Computed values

- ThCr2Si2-type LaCo2Si2 (space group I4/mmm, #139): MS0 electronic density of states near the Fermi level (within about 0.4 eV) 0.483 states/eV per atom
- molybdenum rhenium sulfide (MoReS4) (space group P-3m1, #164): DFT-LDA electronic density of states near the Fermi level (within about 0.4 eV) 0.556 states/eV per atom
- Sc5GeSeS4 (space group C2/m, #12): r2SCAN meta-GGA electronic density of states near the Fermi level (within about 0.4 eV) 0.218 states/eV per atom
- TaW3Se8 (space group Imm2), +1% uniaxial strain along [100]: DFT-LDA electronic density of states near the Fermi level (within about 0.4 eV) 0.282 states/eV per atom
- Zn3Cd3Se5Te (space group C2/m, #12): r2SCAN meta-GGA electronic density of states near the Fermi level (within about 0.4 eV) 0.214 states/eV per atom
- Co-Pd-Pt compound Co2Pd3Pt3 (space group Fmmm, #69): HISS (remark: not the ground state) electronic density of states near the Fermi level (within about 0.4 eV) 0.442 states/eV per atom, electron spin polarization in an energy window around EF -25.22 %, largest single-site spin moment (m_max) 2.736 μ_B
- GaAlNSb (space group Cm), Cm order with 58% unlike pairs: DFT (PBEsol) (remark: doubtful: a label or description may not fit the structure that was computed) electronic density of states near the Fermi level (within about 0.4 eV) 0.232 states/eV per atom, E − E(Pmc21 ordering) 19.01 meV/atom
- Ti2ZrMoS8 (space group P2/m), -1.5% uniaxial strain along [100]: rVV10 electronic density of states near the Fermi level (within about 0.4 eV) 0.420 states/eV per atom, electron spin polarization in an energy window around EF 5.07 %, largest single-site spin moment (m_max) 0.464 μ_B, E(ε) − E(0) 1.751 meV/atom, uniaxial stress (tension positive) -1.855 GPa
- tungsten gallium carbide (W3GaC2) (space group P63/mmc, #194): DFT-LDA electronic density of states near the Fermi level (within about 0.4 eV) 0.609 states/eV per atom
- Ag3InGa2Se6 (space group C2/m), +4.5% uniaxial strain along [100], other dimensions held: DFT (PBEsol) electronic density of states near the Fermi level (within about 0.4 eV) 0.355 states/eV per atom, E(ε) − E(0) 13.02 meV/atom, uniaxial stress (tension positive) 4.263 GPa
- Ni7LiCu4 (space group Pmm2): DFT (PBEsol) electronic density of states near the Fermi level (within about 0.4 eV) 1.150 states/eV per atom, electron spin polarization in an energy window around EF -34.75 %, largest single-site spin moment (m_max) 0.426 μ_B
- CaLaPt2Ni6B2 (space group P6/mmm, #191), under biaxial strain of -1% in the (0001) plane: WC electronic density of states near the Fermi level (within about 0.4 eV) 0.444 states/eV per atom, E(ε) − E(0) 2.872 meV/atom, average in-plane stress (tensile positive) -3.298 GPa
- copper tin oxide (CuSn2O3) (space group P4mm, #99), +1.5% axial strain along [110] at fixed cross-section: DFT-LDA electronic density of states near the Fermi level (within about 0.4 eV) 0.344 states/eV per atom
- Ti-Mo-Fe compound Ti5MoFe6 (space group Immm, #71): DFT (PBEsol) electronic density of states near the Fermi level (within about 0.4 eV) 0.857 states/eV per atom, electron spin polarization in an energy window around EF 31.27 %, largest single-site spin moment (m_max) 0.540 μ_B
- Co-Au-Sn-In compound CoAu2SnIn (space group P3m1, #156), ferromagnetic order: TM electronic density of states near the Fermi level (within about 0.4 eV) 0.543 states/eV per atom, electron spin polarization in an energy window around EF -47.44 %, largest single-site spin moment (m_max) 1.326 μ_B
- La-Ir-Co-Ni compound La18Ir3CoNi2 (space group P-1, #2), under 6 GPa: HSE06 hybrid DFT electronic density of states near the Fermi level (within about 0.4 eV) 0.806 states/eV per atom
- tin silicide (SnSi3) (space group P3m1, #156): DFT (PBEsol) electronic density of states near the Fermi level (within about 0.4 eV) 0.126 states/eV per atom
- PbSi5Ge6 (space group P3m1, #156), under 0.5 GPa: DFT (PBEsol) electronic density of states near the Fermi level (within about 0.4 eV) 0.170 states/eV per atom
- iron silicide (Fe5Si7) (space group I4mm, #107), under biaxial strain of -3% in the (001) plane: r2SCAN meta-GGA electronic density of states near the Fermi level (within about 0.4 eV) 0.466 states/eV per atom, electron spin polarization in an energy window around EF -60.13 %, largest single-site spin moment (m_max) 1.415 μ_B
- barium titanium ruthenium oxide (Ba4TiRuO8) (space group Cmmm, #65), -1.5% axial strain along [010] at fixed cross-section: DFT (PBEsol) electronic density of states near the Fermi level (within about 0.4 eV) 0.265 states/eV per atom, electron spin polarization in an energy window around EF -89.14 %, largest single-site spin moment (m_max) 1.305 μ_B, E(ε) − E(0) 2.366 meV/atom, uniaxial stress (tension positive) -3.171 GPa
- Ti-Ag-Pd-Zn compound Ti8AgPdZn2 (space group I4/mmm, #139), +1% axial strain along [001] at fixed cross-section: r2SCAN+D3(BJ)-ATM electronic density of states near the Fermi level (within about 0.4 eV) 0.675 states/eV per atom, E(ε) − E(0) 0.778 meV/atom, uniaxial stress (tension positive) 1.567 GPa
- Y-Zr-Ti-Ni compound YZrTiNi9 (space group R3m, #160), under biaxial strain of +2% in the (0001) plane: DFT (PBEsol) electronic density of states near the Fermi level (within about 0.4 eV) 1.102 states/eV per atom, E(ε) − E(0) 10.60 meV/atom, average in-plane stress (tensile positive) 6.297 GPa
- NbCo2Ag (space group Pm-3m): LAK electronic density of states near the Fermi level (within about 0.4 eV) 0.746 states/eV per atom, E − E(Fm-3m ordering) -38.89 meV/atom
- HfPt6Ge6 (space group P6/mmm), on the lattice of HfCo6Ge6: HSE06 hybrid DFT (remark: doubtful) electronic density of states near the Fermi level (within about 0.4 eV) 0.315 states/eV per atom